r2SCAN predicts that GeSi2 (I4_1/amd) ((001)-plane biaxial strain: +0.8%) has an energy relative to the unstrained cell of 1.353 meV/atom and a mean in-plane stress, positive in tension of 1.384 GPa.

HSE06 predicts that RbNiH (Cmcm) has a density of states within about 0.2 eV of the Fermi level of 0.140 states/eV per atom, a spin polarisation near the Fermi level of -6.36 %, a shear modulus (Hill average) of 8.07 GPa, a Young's modulus (Hill average) of 20.95 GPa, a largest spin moment on one atom of 0.629 μB and a Poisson's ratio (Hill average) of 0.298.

EAM (force field) gives Ni3Ag (Pmm2) a highest zone-centre vibration of the computed cell of 277.2 cm⁻¹.

PBEsol predicts that MgAg2SiSe4 (I-42m) has a bulk modulus of 57 GPa.

OFR2 gives CsKH2Cl4 (I422) (remark: doubtful) a hole mass (harmonic mean over directions) of 1.344 m_e.

r2SCAN predicts that LaFe2C2 (I4/mmm) (+4.5% biaxial strain parallel to (001), zero out-of-plane strain) has a density of states within about 0.2 eV of the Fermi level of 0.578 states/eV per atom, an energy relative to the unstrained cell of 57.06 meV/atom and a mean in-plane stress, positive in tension of 15.57 GPa.

PET-OMat-S (machine-learned potential) predicts that Ta4GeSi (I422) (remark: without LO-TO splitting) has a highest zone-center phonon of 381 cm-1.

LDA gives B19 TiPd ((100)-plane biaxial strain: +2.4%) a lowest optical phonon at the zone centre (negative if imaginary) of 68.27 cm⁻¹.